DFT results

hybrid DFT (HSE06) run on ScBiO2Se (I4mm, no. 107) finished: calculated VBM–CBM gap = 1.97 eV
DFT (PBEsol) run on VSnO4 (Cmmm, no. 65) finished: density of states N(E) averaged over approximately E_F ± 0.2 eV = 0.316 states/eV per atom, spin polarisation near the Fermi level = 99.99 %, highest spin moment of any atom = 1.000 Bohr magnetons
DFT (LDA) run on Pb2BiNbO6 (Pmm2, no. 25) finished: conduction-band effective mass = 0.53 m₀
DFT (PBE) run on ordered Mg0.75Zn0.25O (P4/mmm, no. 123) finished: V/N = 9.7 Å³/atom
hybrid DFT (HSE06) run on MgZnHf2O6 (R3, no. 146) finished: calculated VBM–CBM gap = 6.46 eV
DFT (r2SCAN) run on Mg3Si2GeAs6 (P31m) finished: V/N = 24.4 Å³/atom
MACE-MPA-0 (machine-learned potential) run on NbPtS2Se2 (Imm2, no. 44) finished: ΔH_f = -0.58 eV/atom
DFT (r2SCAN) run on RuCoPdNi (Pmmm, no. 47), biaxially strained by +3% in the (001) plane finished: magnetization M = 1.39 Bohr magnetons per atom
GW (G0W0 from PBE) run on ScGeBi3Se7 (P3m1, no. 156), strained +5.4% in shear between [0001] and [11-20] finished: calculated direct band gap = 0.923 eV
DFT (PBE) run on TiWC2 (R-3m, no. 166) finished: density of states N(E) averaged over approximately E_F ± 0.2 eV = 0.314 states/eV per atom, Fermi-surface average of v_F = 5.968 10⁵ m/s
PBEsol+SOC run on ordered Sn0.25Ge0.75 (P3m1, no. 156), biaxially strained by +0.8% in the (0001) plane finished: density of states N(E) averaged over approximately E_F ± 0.2 eV = 0.091 states/eV per atom, strain energy per atom = 1.357 meV per atom, average of the two in-plane principal stresses (tension taken as positive) = 1.069 GPa
DFT (PBEsol) run on NbSiC2 (P3m1, no. 156) finished: V/N = 12.1 Å³/atom
HSEsol run on Zn2NiO3 (P-3m1, no. 164), with the lattice vectors of Mn2NiO3 finished: magnetization M = 0.00 Bohr magnetons per atom
DFT (PBEsol) run on PdPtNi2O4 (C2/m, no. 12) (remark: doubtful: it includes the strain energy of another functional's geometry) finished: ΔH_f = -0.69 eV/atom
DFT (r2SCAN) run on WNbO4 (P-421m) finished: density of states N(E) averaged over approximately E_F ± 0.4 eV = 0.339 states/eV per atom
DFT (r2SCAN) run on ScAuGe (P6_3mc, no. 186), biaxially strained by +2% in the (11-20) plane finished: ε_zz (z normal to the (11-20) plane) = -1.802 %
DFT (PBEsol) run on VTe (Cmcm, no. 63), with the lattice vectors of VSe finished: density of states N(E) averaged over approximately E_F ± 0.4 eV = 0.875 states/eV per atom, highest spin moment of any atom = 1.407 Bohr magnetons
DFT (PBEsol) run on α-cristobalite GeO2 (P41212) (remark: doubtful) finished: mean nearest-neighbour (NN) spacing = 1.753 Å, c = 7.185 Å, average Ge-site bond length (4 nearest neighbors) = 1.754 Å; vs expt.: a = 4.99, c = 7.06 Å (α-cristobalite type)
PET-OMat-S (machine-learned potential) run on CuAl3 (R-3m, no. 166) finished: V/N = 15.0 Å³/atom
DFT (PBE) run on Sn2Te2SeS (Pm, no. 6) finished: density of states N(E) averaged over approximately E_F ± 0.2 eV = 0.364 states/eV per atom
hybrid DFT (HSE06) run on AlB3N4 (Pmm2, no. 25), at 1.5 GPa finished: calculated VBM–CBM gap = 4.13 eV
DFT (PBEsol) run on RuGa2 (Fddd, no. 70), with the lattice vectors of RuAl2 (remark: doubtful: the gap is so narrow that the bands may be crossed or inverted) finished: calculated direct band gap = 0.864 eV
DFT (PBEsol) run on WSeTe, two-dimensional crystal, under an in-plane biaxial strain of +1.5% (remark: doubtful) finished: valence band maximum below the vacuum level = 4.73 eV
rev-vdW-DF2 run on GeS, two-dimensional crystal, with the lattice vectors of GeSe finished: EA = 3.72 eV
PET-OMat-S (machine-learned potential) run on ordered CdS0.5Se0.5 (P-4m2, no. 115), biaxially strained by +3% in the (001) plane (remark: without LO-TO splitting) finished: ω_max(Γ) = 226 cm-1
PBE+U run on SrCr7O12 (Im-3, no. 204) finished: ΔH_f = -2.28 eV/atom
DFT (PBE) run on ordered In0.5Al0.5Sb (P-4m2, no. 115) (remark: doubtful) finished: minimum optical phonon frequency ω_min at the Γ point (imaginary modes negative) = 32.80 cm-1
DFT (PBE) run on ordered Mg0.5Zn0.5Se (P3m1, no. 156), +1.5% axial strain in the [11-20] direction finished: conduction-band effective mass = 0.13 m₀
DFT (LDA) run on ordered Zr0.5Ti0.5O2 (I-4m2, no. 119), biaxially strained by +2% in the (001) plane finished: conduction-band effective mass = 0.67 m₀
DFT (PBE) run on LaPt3B (P6/mmm) finished: density of states N(E) averaged over approximately E_F ± 0.2 eV = 0.407 states/eV per atom
DFT (PBEsol) run on W3MoO12 (I4mm), at 12 GPa finished: ΔV/V = -5.702 %
rVV10 run on Mo2SSeTe2 (Cm, no. 8), strained +4.5% in shear between [100] and [010] finished: mean nearest-neighbour (NN) spacing = 2.567 Å, min. Te–1NN distance = 2.733 Å, first-shell Te bond distance (max.) = 2.773 Å